compound & space group & case & method & remark & electron affinity [eV] \\
\hline
LaI$_{3}$ & Cmcm & atomically thin sheet, 3 layers & LDA & - & 4.37 \\
MgBe2P2 & P-3m1 & (11-20) surface, 5.4 Å film & WC & - & 4.37 \\
Cd$_{4}$S$_{3}$Te(010) slab & Cm & 6.4 Å film & HSE06 & - & 3.63 \\
γ-TeO$_{2}$(100) slab & P2$_{1}$2$_{1}$2$_{1}$ & 8.6 Å film & HISS & - & 3.57 \\
lithium azide (LiN$_{3}$) & - & (010) face, 9.9 Å film & PBEsol & - & 2.09 \\
HgPb$_{2}$Br$_{4}$(110) slab & C2/m & 8.4 Å film & r2SCAN & - & 3.23 \\
ScIn$_{3}$S$_{6}$(010) slab & P2$_{1}$/m & 5.7 Å film & HSE06 & - & 4.86 \\
RbCrVCl$_{6}$(11$\bar{2}$0) slab & P312 & 6.2 Å film & r2SCAN & - & 5.10 \\
ScSe$_{2}$ & - & film with its surfaces parallel to the (001) planes, about 10 Å thick & TASK & - & 3.72 \\
HgZnSeTe(100) slab & Pmn2$_{1}$ & 4.3 Å film & TM & - & 3.58 \\
SrAuP(110) slab & P2$_{1}$3 & 9.3 Å film & HSEsol & - & 1.74 \\
CsO$_{2}$Cl(100) slab & Cmcm & 9.7 Å film & r2SCAN & - & 1.97 \\
Ga$_{3}$Al$_{2}$N$_{2}$As$_{3}$(11$\bar{2}$0) slab & R3m & 5.5 Å film & r2SCAN & - & 4.37 \\
Cs$_{2}$PdH$_{4}$(100) slab & P4$_{2}$/mnm & 6.1 Å film & PBEsol & - & 1.14 \\
In$_{4}$NP$_{3}$(11$\bar{2}$0) slab & P3m1 & 10.0 Å film & PBEsol & - & 4.59 \\
LaVO4 & I41/a & (001) surface, 5.9 Å film & HSE06 & - & 2.85 \\
In$_{2}$B$_{2}$As$_{3}$Sb(010) slab & Cm & 7.4 Å film & optB88-vdW & - & 4.35 \\
Cs$_{2}$CuAuCl$_{6}$(100) slab & I4/mmm & 3.6 Å film & optB88-vdW & - & 5.13 \\
Cs$_{2}$SiH$_{6}$(110) slab & Fm$\bar{3}$m & 8.9 Å film & HSE06 & - & 1.66 \\
tetragonal PtTl2Cl4Br2 & #139 & (101) slab, 11.4 Å slab & PBEsol & - & 5.19 \\
Mn$_{2}$HfWO$_{8}$(010) slab & Cmmm & 10.5 Å film & HSEsol & not the ground state & 5.25 \\
CrSCl & P3m1 & sheet, 2 layers & r²SCAN+rVV10 & doubtful & 5.63 \\
Cd3ZnS3Te & R3m & (11-20) surface, 8.3 Å film & PBEsol+D3(BJ) & - & 4.53 \\
MgZnSe$_{2}$(100) slab & Pmn2$_{1}$ & 10.2 Å film & HSE06 & - & 3.31 \\
LaBiO4 & - & (001) film, about 10 Å thick (on the ordered crystal's own axes), with S for the outermost O & vdW-DF-cx & - & 5.65 \\
delafossite ScCuO$_{2}$(11$\bar{2}$0) slab & R$\bar{3}$m & 9.6 Å film & vdW-DF3-opt2 & - & 2.41 \\
BaV$_{2}$CoO$_{8}$(10$\bar{1}$0) slab & P$\bar{3}$ & 8.9 Å film & r2SCAN & - & 7.03 \\
MgZn$_{2}$Te$_{3}$(110) slab & C222$_{1}$ & 17.7 Å film & PBEsol & - & 3.82 \\
CdZn3S2Se2 & Cm & (010) surface, 9.9 Å film & HSE06 & - & 3.61 \\
HfZr$_{3}$S$_{8}$ & R$\bar{3}$m & atomically thin sheet, 2 layers & r²SCAN+D3(BJ) & - & 5.36 \\
Ba$_{4}$P$_{2}$O(110) slab & Cmce & 13.0 Å film & PBEsol & - & 1.46 \\
KBiSSe(11$\bar{2}$0) slab & R3m & 4.2 Å film & r2SCAN & - & 2.11 \\